Simulation summary

Compound & Space group & Theory & Bulk modulus [GPa] & lab value \\
\hline
Hf$_{4}$Zr$_{4}$Mo$_{3}$WIr$_{4}$ & P-43m, No. 215 & PET-MAD-S 1.6 (machine-learned potential) & 158 & - \\
HfTiNiSi2 & Pmc21 & PBEsol & 171 & - \\
SrIr$_{2}$SnSb & P4/nmm, No. 129 & PET-OMAD-S (machine-learned potential) & 115 & - \\
Rb2PdBr2ClI & Amm2 & r2SCAN & 11 & - \\
hexagonal La2O3 & P-3m1 & PBEsol & 124 & bulk modulus = 113 GPa (A-type hexagonal) \\
CsNa$_{2}$TaSe$_{3}$S & Cm, No. 8 & PBEsol & 16 & - \\
BaW$_{3}$Se$_{3}$ & P6$_{3}$/m, No. 176 & PET-MAD-S 1.6 (machine-learned potential) & 54 & - \\
Au3InBi2 & Cmcm & PET-OMat-S (machine-learned potential) & 68 & - \\
PtZn & Pmmn, No. 59 & HSE06 & 167 & - \\
Cu$_{3}$AgZn$_{2}$Si$_{2}$S$_{8}$ & C2, No. 5 & PET-MAD-S 1.6+D3(BJ) (machine-learned potential) & 80 & - \\
Ti$_{4}$AgZn & P4/mmm, No. 123 & SevenNet-l3i5 (machine-learned potential) & 113 & - \\
Cd$_{4}$Se$_{2}$STe & Cm, No. 8 & PET-OMAD-S+D3(BJ) (machine-learned potential) & 54 & - \\